First-principles data

We ran hybrid DFT (HSE06) on rhombohedral AlLuSeS2 (space group R3m, #160) and found that its computed minimum direct band gap is 3.03 eV and its computed E_gap with SO coupling is 2.97 eV.

When rooseveltite (BiAsO4) is calculated with hybrid DFT (HSE06), the computed minimum direct band gap is 4.95 eV and the computed E_gap with SO coupling is 4.30 eV.

When the (0001) surface of ScZr2TaPbC3 (space group P63mc) is calculated with DFT (r2SCAN), the E_surf is 1.43 J m-2.

When trigonal Th2PO2 (space group P-3m1, #164) is calculated with DFT-PBEsol, the net magnetic moment μ is 0.00 μB/atom.